Al2InGaO6 [R3] by LAK (remark: doubtful: it includes the strain energy of another functional's geometry) => E_mix (ref. In3GaO6 and Al3GaO6, both R3) 41.71 meV per atom